{"formula": "adsorbate-free Si(100) with buckled Si-Si dimers in a p(2×2) arrangement", "case": "Sn atom (in C6H18N3Sn; bonded to 3 N) of reacted Sn(NMe2)4 (split into C6H18N3Sn (on Si) and C2H6N (on Si)), θ = 0.85 nm⁻²", "xc": "r2SCAN+rVV10", "remark": "other products may be lower", "smallest bond length d(Sn–N) [angstrom]": 2.07, "longest Sn-N bond distance [angstrom]": 2.41, "z − z(top heavy atom of the adsorbate-free surface) [angstrom]": 2.5}
{"formula": "pristine CoSi2(111) terminated by a complete Si–Co–Si triple layer", "case": "surface Co atom (bonded to 6 Si, and to O and Mo of the adsorbate; 0.5 Å below the adsorbate-free surface's top heavy atom; one of 2 alike) beside intact adsorbed MoO2Cl2, θ = 0.91 nm⁻²", "xc": "PBEsol ΔSCF on r2SCAN+rVV10 geometries", "remark": "its lab check passed, but had no case like this; partly dissociated, with a bond stretched by over 18%; its calibration, in a metal, may not carry over", "binding energy Eb of the cobalt 2p3/2 level with respect to the Fermi energy after calibration to one experimental line [eV]": 778.53}